First-principles data

Rb6ZrF12 (rubidium zirconium fluoride) (R-3, no. 148)
functional: HSE06
calculated Eg (one spin channel): 8.49 eV

Ca3CuIn3Si2 (P-62m)
functional: r2SCAN
average net Bader charge per Ca atom: 1.35 e
average net Bader charge per Cu atom: -0.73 e
average net Bader charge per In atom: -0.18 e
average net Bader charge per Si atom: -1.39 e

ScHfAu2 intermetallic (P4/mmm, no. 123)
functional: r2SCAN
average net Bader charge per Sc atom: 1.65 e
average net Bader charge per Hf atom: 1.70 e
average net Bader charge per Au atom: -1.68 e

PrRh3B2 (praseodymium rhodium boride) (P6/mmm, no. 191)
functional: r2SCAN
L* value: 77
colour parameter a*: 4
b* (CIELAB color): 6
chroma (C*ab): 7